{"formula": "CdPdPtSc", "sg": "I-4m2, no. 119", "xc": "MACE-MPA-0 (machine-learned potential)", "shear modulus (VRH average) [GPa]": 46.53, "E_Hill [GPa]": 124.3, "elastic modulus C11 [GPa]": 175.1, "elastic modulus C12 [GPa]": 70.31, "elastic modulus C13 [GPa]": 122.4, "elastic modulus C33 [GPa]": 184.1}
{"formula": "Cu2AgIn", "sg": "Pmmn", "xc": "PET-OMAD-S (machine-learned potential)", "shear modulus (VRH average) [GPa]": 36.30, "E_Hill [GPa]": 98.20, "maximum phonon frequency at Γ (simulation cell) [cm⁻¹]": 202.3, "Poisson's ratio (Voigt–Reuss–Hill average)": 0.353, "vL (polycrystal) [km/s]": 4.055, "shear sound speed (polycrystalline) [km/s]": 1.934}
{"formula": "AuCuMg4Sr2", "sg": "Amm2, no. 38", "case": "1 + 1 superlattice", "xc": "PET-MAD-S 1.6 (machine-learned potential)", "shear modulus (VRH average) [GPa]": 19.09, "E_Hill [GPa]": 48.60, "maximum phonon frequency at Γ (simulation cell) [cm⁻¹]": 243.0, "Poisson's ratio (Voigt–Reuss–Hill average)": 0.273, "vL (polycrystal) [km/s]": 3.769, "shear sound speed (polycrystalline) [km/s]": 2.108}
{"formula": "WPt2Co", "sg": "Ama2", "xc": "SevenNet-0 (machine-learned potential)", "shear modulus (VRH average) [GPa]": 55.80, "E_Hill [GPa]": 155.9, "maximum phonon frequency at Γ (simulation cell) [cm⁻¹]": 182.5, "Poisson's ratio (Voigt–Reuss–Hill average)": 0.397, "vL (polycrystal) [km/s]": 4.249, "shear sound speed (polycrystalline) [km/s]": 1.755}
{"formula": "GaAlFe2Co4", "sg": "P4/mmm, no. 123", "case": "1 + 1 superlattice", "xc": "PET-OMat-S (machine-learned potential)", "shear modulus (VRH average) [GPa]": 91.93, "E_Hill [GPa]": 238.6, "Poisson's ratio (Voigt–Reuss–Hill average)": 0.297, "vL (polycrystal) [km/s]": 6.340, "shear sound speed (polycrystalline) [km/s]": 3.404, "elastic-constant Debye temperature TD [K]": 499.6}
{"formula": "HfTiRhAu3", "sg": "P4mm", "case": "1 + 1 superlattice", "xc": "PET-OMat-S (machine-learned potential)", "shear modulus (VRH average) [GPa]": 40.10, "E_Hill [GPa]": 111.0, "elastic modulus C11 [GPa]": 178.8, "elastic modulus C12 [GPa]": 170.6, "elastic modulus C13 [GPa]": 118.6, "elastic modulus C33 [GPa]": 258.1}
{"formula": "WTaHf2Si2", "sg": "Pmn21, no. 31", "case": "2 + 2 superlattice", "xc": "PET-OMat-S (machine-learned potential)", "shear modulus (VRH average) [GPa]": 101.9, "E_Hill [GPa]": 257.8, "maximum phonon frequency at Γ (simulation cell) [cm⁻¹]": 394.9, "Poisson's ratio (Voigt–Reuss–Hill average)": 0.265, "vL (polycrystal) [km/s]": 5.039, "shear sound speed (polycrystalline) [km/s]": 2.852}
{"formula": "PdCoSi2", "sg": "Pmn21, no. 31", "case": "2 + 2 superlattice", "xc": "MACE-MPA-0 (machine-learned potential)", "shear modulus (VRH average) [GPa]": 66.94, "E_Hill [GPa]": 176.6, "Poisson's ratio (Voigt–Reuss–Hill average)": 0.319, "vL (polycrystal) [km/s]": 6.003, "shear sound speed (polycrystalline) [km/s]": 3.095, "elastic-constant Debye temperature TD [K]": 437.0}